Simulation summary

At the RPBE ΔSCF on r²SCAN+rVV10 geometries level, an N atom (in H3N2; bonded to 2 H and N, and to Al of the surface) of the adsorbed product of the step N2H4 → NHNH2* + H* (N2H4 dissociates at a bond to H) on bare Al(111) (coverage 0.91 per nm²) (remark: not checked against measurements; the product may have lower forms) shows a vacuum-referenced N 1s binding-energy shift (work function of the adsorbate-free surface added) vs. gas-phase N2H4 (N bonded to 2 H and N) of -0.99 eV.
According to HSE06 ΔSCF, an N atom (bonded to 4 Ga at 1.92 to 1.97 Å; 3.2 Å from the defect's centre; 4.2 Å into the GaN from the interface at the Ga face (0001) of GaN) at an N vacancy (charge -1; 4.2 Å into the GaN from the interface at the Ga face (0001) of GaN) in a stack of pseudomorphic Al0.25Ga0.75N/GaN(0001) (remark: atoms' shifts narrowly missed their lab check; one small model of the interface; the alloy is an ordered stand-in) has a N 1s BE shift vs. the same atom without the defect of -0.62 eV.
According to PBEsol ΔSCF on r²SCAN+rVV10 geometries, an N atom (in NO2; bonded to 2 O) of reacted HNO3 (split into NO2 (on Cu) and OH (on Cu)) on clean (111) surface of copper (adsorbed at an areal density of 1.14/nm²) (remark: not checked against measurements; other products may be lower) has a N 1s BE shift from N with 3 bonded O neighbors in HNO3 vapor (WF of the adsorbate-free surface added) of -8.64 eV.
According to HSE06 ΔSCF on r²SCAN+rVV10 geometries, an N atom (in C8H24N4Ta; bonded to 2 C and Ta; accepting an H bond from O; one of 4 alike) of the adsorbed product of the step O-H* + Ta(NMe2)5 → O-Ta(NMe2)4* + HNMe2 on hydroxylated (0001) surface of hexagonal La2O3 with 10.0 OH groups per nm² (adsorbed at an areal density of 0.83/nm²) (remark: not checked against measurements; one of several forms of this termination; the surface is metastable, as it has a lower form; the product may have lower forms; a little less sure, as it converged slowly) has a N 1s binding energy shift with respect to N bonded to 2 C and Ta in gaseous pentakis(dimethylamido)tantalum, average of 5 such atoms of -1.64 eV.